zincblende Ge$_{0.5}$Si$_{0.5}$ (F$\bar{4}$3m), $\mathrm{O_{Ge}}$, ordered model, neutral, O relaxed off the site, like an interstitial beside a vacancy; HSE (remark: from a small supercell, whose images affect the defect strongly); on-site force constant of O along the softest direction: 2.9 eV/Å²; O self-force constant in the principal direction of intermediate stiffness: 5.4 eV/Å²; on-site IFC of O (stiffest axis): 34.1 eV/Å²
a-InGaZnO$_4$ (cooling rate 270 K/ps), O atom (bonded to 2 In, 1 Ga and 1 Zn; 2.70 Å from the defect) at interstitial H (charge -1; as H on metal; nearest metals Zn at 1.7 Å, In at 1.8 Å, Ga at 3.0 Å, Zn at 3.0 Å and Ga at 3.5 Å); LAK on r²SCAN geometries (remark: such values missed their lab check; a learned potential made the glass; usually not the lowest form at this charge); nuclear quadrupole coupling constant C_Q of ¹⁷O: -3.09 MHz
wurtzite-type AlN(0001) capacitor with Ti-terminated TiC(111) electrodes at zero bias, 8 cation planes thick, rock-salt TiC strained to fit the film, abrupt single-domain model, at the interface that the polarization points toward; r²SCAN+rVV10 (remark: not checked against measurements; the film reconstructed here); surface density of contacts between the film's Al and the electrode's Ti: 36.0 per nm²; shortest distance from a film aluminum atom to an electrode titanium atom: 2.95 Å; mean contact distance d(Al_film–Ti_electrode): 2.95 Å
Cu (Fm$\bar{3}$m), In_Cu–Pd_Cu defect pair, 108-site supercell, 3.53 Å apart, on lattice sites 3.57 Å apart, sharing 4 host neighbours; r²SCAN (remark: this method missed its lab check on indium's pairs in Cu and Ag); pair binding energy (positive when binding is favorable): 0.037 eV